Simulation summary

layered hexagonal (held flat) AlN with Sc on 50% of the cation sites, clamped to the wurtzite phase's (0001) plane at -3% biaxial strain, one quasi-random Al24Sc24N48 cell by r2SCAN+rVV10 (remark: not checked against measurements) -> a-axis lattice constant 3.283 Å, lattice constant c 4.571 Å